Simulation summary

At the DFT-r2SCAN level, a Cl substitutional on O (site 1 of 4) in HfW$_{2}$RuO$_{8}$ in Cmm2, orthorhombic (site fraction 1/16) shows a lattice constant a of 7.073 angstrom, a cell parameter along the b axis of 6.804 angstrom, a unit-cell parameter c of 5.922 angstrom, an average distance from the impurity site to the 3 nearest atoms of 2.432 angstrom and a ΔV$_{atom}$/V$_{atom}$ of 4.043 %.

At the DFT-HSE06 level, YFeF$_{6}$ in Fm$\bar{3}$m, cubic shows a lattice constant a of 8.211 angstrom, a density of 3.104 g/cm^3, an avg. NN distance r$_{NN}$ of 1.963 angstrom and a min. internuclear distance of 1.934 angstrom.

At the DFT-r2SCAN level, an In substitutional on Sn (site 2 of 5) in Sn$_{5}$Ge$_{8}$Si in Cm, monoclinic (site fraction 1/15) shows a lattice constant a of 7.326 angstrom, a cell parameter along the b axis of 4.227 angstrom, a unit-cell parameter c of 24.42 angstrom, an average distance from the impurity site to the 4 nearest atoms of 2.602 angstrom and a ΔV$_{atom}$/V$_{atom}$ of -0.061 %.

According to DFT-r2SCAN, Ca substituting for K in K2MgSnTe4 in I-42m (1 in 8) has a lattice constant a of 8.590 angstrom, a unit-cell parameter c of 7.351 angstrom, an average distance from the impurity site to the 10 nearest atoms of 3.587 angstrom and a ΔV$_{atom}$/V$_{atom}$ of -2.921 %.

According to DFT-HSE06, N substituting for O (site 1 of 3) in CaSeO4 in Cmce (1 in 16) has a lattice constant a of 7.223 angstrom, a cell parameter along the b axis of 14.61 angstrom, a unit-cell parameter c of 6.447 angstrom, an average distance from the impurity site to its closest neighbour of 1.738 angstrom and a ΔV$_{atom}$/V$_{atom}$ of 1.179 %.

According to DFT-r2SCAN, a Si substitutional on Al in MnCu$_{2}$Al Heusler alloy (with 12.5% silicon) has a lattice constant a of 5.896 angstrom, an average distance from the impurity site to the 8 nearest atoms of 2.505 angstrom and a ΔV$_{atom}$/V$_{atom}$ of -0.481 %.

At the DFT-r2SCAN level, ε-FeSi in P213 shows a lattice constant a of 4.403 angstrom, a density of 6.531 g/cm^3, an avg. NN distance r$_{NN}$ of 2.254 angstrom and an average bond length from Si to its 13 closest atoms of 2.532 angstrom. Measurements on it find a = 4.48 Å (fersilicite) and a density of 6.1 g/cm³ (300 K).

At the DFT-r2SCAN level, Se substituting for S in AgPS in Pnma (1 in 8) shows a lattice constant a of 12.04 angstrom, a cell parameter along the b axis of 3.551 angstrom, a unit-cell parameter c of 5.899 angstrom, an average distance from the impurity site to its closest neighbour of 2.232 angstrom and a ΔV$_{atom}$/V$_{atom}$ of 1.073 %.

According to DFT-HSE06, InAl2As3 in Cmc21 has a lattice constant a of 12.31 angstrom, a cell parameter along the b axis of 7.109 angstrom, a unit-cell parameter c of 6.741 angstrom, a density of 4.433 g/cm^3, an avg. NN distance r$_{NN}$ of 2.486 angstrom and a min. internuclear distance of 2.454 angstrom.

According to DFT-r2SCAN, a Pt substitutional on Cu (site 2 of 5) in Cu$_{5}$Al$_{11}$ in P4mm, tetragonal (with 10% platinum) has a lattice constant a of 3.875 angstrom, a unit-cell parameter c of 15.31 angstrom, an average distance from the impurity site to the 12 nearest atoms of 2.764 angstrom and a ΔV$_{atom}$/V$_{atom}$ of -0.016 %.

At the DFT-r2SCAN level, a F-on-O substitution (F_O) (site 1 of 3) in Sr2CoReO6 in P2_1/c, #14 (1 in 24) (remark: not the ground state; doubtful) shows a lattice constant a of 5.603 angstrom, a cell parameter along the b axis of 5.539 angstrom, a unit-cell parameter c of 9.706 angstrom, an average distance from the impurity site to the 2 nearest atoms of 2.161 angstrom and a ΔV$_{atom}$/V$_{atom}$ of 0.767 %.

According to DFT-r2SCAN, MgNi2As in Cmcm has a lattice constant a of 3.500 angstrom, a cell parameter along the b axis of 9.585 angstrom, a unit-cell parameter c of 6.582 angstrom, a density of 6.515 g/cm^3, an avg. NN distance r$_{NN}$ of 2.407 angstrom and a min. internuclear distance of 2.318 angstrom.